Simulation summary

Rh2Pd7 [#162], (10-10) surface plane, 16.3 Å slab by PBEsol -> work function 4.8 eV
IrCu2Al9 [#123], Si-for-Al substitution (Si_{Al}) (site 4 of 4), sublattice concentration 1/36 by r2SCAN -> density of states within about 0.4 eV of the Fermi level 0.328 states/eV per atom
ordered Zr0.5Ti1.5Ru [#123], Mg-for-Ti substitution (Mg_{Ti}) (13-fold site), sublattice concentration 1/12 by HSE06 -> density of states within about 0.4 eV of the Fermi level 0.518 states/eV per atom
K2ZnO2 [Ibam], neutral Kr interstitial, 30-atom cell, from the pure elements by r2SCAN -> formation energy 3.0 eV
Pd3Ge4 [R-3m], (11-20) surface, 7.9 Å film by LDA -> calculated band gap 0.0 eV
LaScTiIr2 [I-4m2], (100) surface, 6.4 Å film by HSE06 -> calculated band gap 0.0 eV
CoCuSn2 [#187], (11-20) surface plane, 4.0 Å slab by HSE12s -> density of states within about 0.2 eV of the Fermi level 0.582 states/eV per atom
Ta4MoC4 [#87], (100) surface plane, 3.5 Å slab by PBEsol+DMFT -> largest lasting moment of a d shell in the paramagnet 1.257 μB, largest instantaneous moment of a d shell 2.117 μB
HfSi2C3 [P3m1] by SevenNet-0 (machine-learned potential) -> formation energy -0.2 eV per atom
BaSnBi2, (001) thin film, thickness: approx. 9 Å, indexing: ordered cell, substitution: P for outermost Bi by PBEsol (remark: doubtful: the cells may differ in a second way, such as a distortion that only some of them made, so their differences needn't come from the stated change) -> work function 3.7 eV
MgHg2S3 [Cmc21] by optPBE-vdW -> volume 26 Å³ per atom
Zn2Al3GaSe4S4 [#16] by MS1 -> hole mass (harmonic mean over directions) 0.855 m_e, energy of mixing from ZnGa2Se2S2 and ZnAl2Se2S2 in the P-42m structure -11.54 meV/atom
BaCaMn2O5 [#123] by r2SCAN (remark: not the ground state) -> calculated band gap 0.0 eV
MgW4Ir5 [#123], (110) surface plane, 5.9 Å slab by PBEsol -> surface energy 3.4 J/m²
La5TlSeS3 [Cm] by r2SCAN -> density of states within about 0.4 eV of the Fermi level 0.457 states/eV per atom, energy of mixing from La5TlSe4 and La5TlS4 in the I4/m structure 4.705 meV/atom
Mo4Cr9 [#166] by optB88-vdW (remark: doubtful: it includes the strain energy of another functional's geometry) -> formation energy 0.1 eV per atom
pilsenite (Bi4Te3) [R-3m], Pt substituting for Bi (6-fold site), 1 in 16 by SOGGA -> substitution energy 0.7 eV
Cu6Zn5Ge [#10], neutral Cu vacancy defect (Vac_{Cu}) (next to 4 Cu, 1 Ge and 7 Zn), 24-atom cell, μi = μi(pure element) by r2SCAN -> formation energy 0.5 eV
TiV5Sn2 [#115], Ge-for-Sn substitution (Ge_{Sn}), sublattice concentration 1/8 by optB88-vdW -> density of states within about 0.4 eV of the Fermi level 1.400 states/eV per atom
CdTiTeO6 [#149], (11-20) surface plane, 7.7 Å slab by MACE-MPA-0+D3(BJ) (machine-learned potential) -> surface energy 1.3 J/m²
As2SSe2 [#166] by r²SCAN+SOC (remark: doubtful: it includes the strain energy of another functional's geometry) -> formation energy -0.1 eV per atom
TaWAu [#129], (100) surface plane, 4.9 Å slab by r2SCAN -> mean distance to the nearest neighbour 2.613 Å, distance between the film's outermost nuclei 3.751 Å, shortest distance between two atoms 2.442 Å
MnNi5 [#189] by PET-OMat-S (machine-learned potential) -> formation energy 0.0 eV per atom
NbCr2Se5S [#8] by rev-vdW-DF2 -> net magnetic moment 0.5 μB per atom